Calculated properties

According to GGA-PBEsol, L12 AlCo₃ (-1.5% (001) biaxial strain) has an orbital magnetic moment μL of the most magnetic species of 0.080 μ_B, a total energy per atom referenced to zero strain of 1.535 meV per atom and an avg. in-plane stress (+ = tension) of -1.552 GPa.

At the GGA-PBEsol level, monoclinic O₇Ti₂Tl₂ (No. 12) shows a ΔHf of -2.00 eV atom⁻¹.

According to rev-vdW-DF2, TiMo3S6Te2 (P3m1) has a density of states within about 0.4 eV of the Fermi energy of 0.245 states/eV per atom.

According to GGA-PBEsol, monoclinic Al₄Ga₃InN₂P₆ (No. 8) ([100]–[010] shear strain: +2.4%) has a total energy per atom referenced to zero strain of 1.153 meV per atom and a shear stress τ of 0.826 GPa.